Simulation summary

| Crystal | System | Theory | Result |
|---|---|---|---|
| the fourth transition state in the aqueous cleavage of the Si-O bond of SiF3-OGe(OH)3 (a cluster model of SiGe's oxide) by HF | 3 further explicit waters, etchant at 1 mol/L, associative path; at this point: H transfer | B3LYP-D4/C-PCM | d(Si–O) for the bond to the leaving group 1.994 angstrom; magnitude of the unstable-mode frequency 471 cm-1 |
| second transition state in the aqueous cleavage of the Si-O bond of Si(CH3)2F-OSiH3 (a cluster model of a low-k organosilicate) by HF2⁻ | 3 further explicit waters, etchant at 1 mol/L, associative path; at this point: Si-O breaks and H transfer | B3LYP-D4/C-PCM | d(Si–O) for the bond to the leaving group 2.030 angstrom; magnitude of the unstable-mode frequency 115 cm-1 |
| first transition state in the aqueous cleavage of the Si-O bond of Si(OH)3-OSO2OH (a cluster model of SiO2 in sulfuric acid) by water (helped by H3PO4) | 3 further explicit waters, etchant at 1 mol/L, associative path; at this point: Si-O forms | B3LYP-D4/C-PCM | d(Si–O) for the bond to the leaving group 1.714 angstrom; magnitude of the unstable-mode frequency 151 cm-1; internuclear distance of the nascent Si–O bond 2.341 angstrom; angle between the forming bond and the leaving-group bond 178 deg |
| gas-phase proton-transfer reaction SiH₂I₂ + CH₃OH → SiH₂IOCH₃ + HI | - | ωB97X-D3(BJ) | r(Si–O) for the bond formed in the first product 1.63 angstrom; Mayer bond index for the Si-O bond formed in the first product 1.20; Hirshfeld charge of Si in the first product 0.36 e; H-I distance (new bond, second product) 1.61 angstrom; BO_Mayer(H–I) of the new bond in product 2 0.99 |
| the second intermediate in the aqueous cleavage of the Si-O bond of Si(OSiH3)2(OH)-OSiH3 (a cluster model of SiO2) by H2F3⁻ | 3 further explicit waters, etchant at 1 mol/L, associative path; at this point: adduct | B3LYP-D4/C-PCM | d(Si–O) for the bond to the leaving group 1.904 angstrom; length of the new Si-F bond 1.704 angstrom; angle θ between the newly formed bond and the bond to the leaving group (LG) 178 deg |
| first transition state in the aqueous cleavage of the Si-O bond of Si(OH)2-O in the ring Si(OH)2O(SiH2O)3 (a cluster model of SiO2) by HF | 3 further explicit waters, etchant at 1 mol/L, associative path; at this point: Si-F forms and 2 H transfers | B3LYP-D4/C-PCM | d(Si–O) for the bond to the leaving group 1.678 angstrom; magnitude of the unstable-mode frequency 165 cm-1; internuclear distance of the nascent Si–F bond 2.105 angstrom; angle between the forming bond and the leaving-group bond 177 deg |
| gas-phase reaction Si(OCH3)3(CH2CH2CH3) + cyclo[CH2SiH2CH2SiH2] → Si(OCH3)2(CH2CH2CH3)(CH2SiH2CH2SiH2OCH3) | second reactant: a molecular model of a carbosilane ring of two Si; surface modeled: a low-k organosilicate | ωB97X-D3(BJ) | R_Si–O (reacting bond in reactant 1) 1.64 angstrom; Mayer bond order in reactant 1 of the Si–O bond involved in the reaction 1.21; atomic charge of Si in the first reactant from Hirshfeld population analysis 0.51 e; d(Si–C) of the reacting bond in the second reactant 1.89 angstrom; MBO of the reacting Si–C bond in reactant 2 1.03; net atomic charge of the reacting Si in reactant 2 by Hirshfeld partitioning 0.34 e |
| first intermediate along the pathway for aqueous Si–O cleavage by HF in SiO₂ modeled as the Si(OH)₃-OSiH₃ cluster | 3 further explicit waters, etchant at 1 mol/L, associative path; at this point: adduct | B3LYP-D4/C-PCM | d(Si–O) for the bond to the leaving group 1.668 angstrom; length of the new Si-F bond 1.746 angstrom; angle θ between the newly formed bond and the bond to the leaving group (LG) 91 deg |
| the first transition state in the aqueous cleavage of the Si-O bond of Si(OSiH3)2Cl-OSiH3 (a cluster model of SiO2) by HF with H3O⁺ | 3 further explicit waters, etchant at 1 mol/L, its parts already together, associative path; at this point: Si-F forms and H transfer | B3LYP-D4/C-PCM | d(Si–O) for the bond to the leaving group 1.617 angstrom; magnitude of the unstable-mode frequency 212 cm-1; internuclear distance of the nascent Si–F bond 2.153 angstrom; angle between the forming bond and the leaving-group bond 82 deg |
| first transition state in the aqueous cleavage of the Si-O bond of SiF2-O in the ring SiF2O(SiH2O)3 (a cluster model of SiO2) by water | 3 further explicit waters, in pure water, associative path; at this point: Si-O forms | B3LYP-D4/C-PCM | d(Si–O) for the bond to the leaving group 1.617 angstrom; magnitude of the unstable-mode frequency 174 cm-1; internuclear distance of the nascent Si–O bond 2.274 angstrom; angle between the forming bond and the leaving-group bond 83 deg |
| first transition state in the aqueous cleavage of the Si-O bond of Si(C2H5)(OH)2-OSiH3 (a cluster model of a low-k film or a silane's monolayer) by water (helped by H3PO4) | 3 further explicit waters, etchant at 1 mol/L, associative path; at this point: Si-O forms | B3LYP-D4/C-PCM | d(Si–O) for the bond to the leaving group 1.699 angstrom; magnitude of the unstable-mode frequency 110 cm-1; internuclear distance of the nascent Si–O bond 2.323 angstrom; angle between the forming bond and the leaving-group bond 173 deg |
| third transition state in the aqueous cleavage of the Si-O bond of Si(CH2Cl)(OH)2-OSiH3 (a cluster model of a low-k film or a silane's monolayer) by HF | 3 further explicit waters, etchant at 1 mol/L, associative path; at this point: Si-O breaks | B3LYP-D4/C-PCM | d(Si–O) for the bond to the leaving group 2.286 angstrom; magnitude of the unstable-mode frequency 100 cm-1 |
| first transition state in SiO₂ etching by aqueous HF with H₃O⁺, modeled as Si-O bond breaking in the Si(OSiH₃)₃-OSiH₃ cluster | 3 further explicit waters, etchant at 1 mol/L, its parts already together, associative path; at this point: Si-F forms and 2 H transfers | B3LYP-D4/C-PCM | d(Si–O) for the bond to the leaving group 1.718 angstrom; magnitude of the unstable-mode frequency 187 cm-1; internuclear distance of the nascent Si–F bond 2.125 angstrom; angle between the forming bond and the leaving-group bond 179 deg |
| second intermediate in the aqueous cleavage of the Si-O bond of Si(OH)-O at a corner of the prism Si6O9, on the edge between its two triangles, whose other corners bear H (a cluster model of SiO2) by water | 3 further explicit waters, in pure water, associative path; at this point: adduct | B3LYP-D4/C-PCM | d(Si–O) for the bond to the leaving group 1.689 angstrom |
| first transition state in the aqueous cleavage of the Si-O bond of Si(OH)2F-OSiH3 (a cluster model of SiO2) by HF with H3PO4 | 3 further explicit waters, etchant at 1 mol/L, its parts already together, associative path; at this point: Si-F forms | B3LYP-D4/C-PCM | d(Si–O) for the bond to the leaving group 1.613 angstrom; magnitude of the unstable-mode frequency 159 cm-1; internuclear distance of the nascent Si–F bond 2.352 angstrom; angle between the forming bond and the leaving-group bond 82 deg |
| first transition state in the aqueous cleavage of the Si-O bond of Si(CH3)2(OH)-OSiH3 (a cluster model of a low-k organosilicate) by HF2⁻ | 3 further explicit waters, etchant at 1 mol/L, associative path; at this point: Si-F forms | B3LYP-D4/C-PCM | d(Si–O) for the bond to the leaving group 1.729 angstrom; magnitude of the unstable-mode frequency 130 cm-1; internuclear distance of the nascent Si–F bond 2.151 angstrom; angle between the forming bond and the leaving-group bond 171 deg |